Compound	Symmetry	Method	Density of states N(E) averaged over approximately E$_F$ ± 0.4 eV [states/eV per atom]
AuSn4Sb	R-3m	LDA	0.453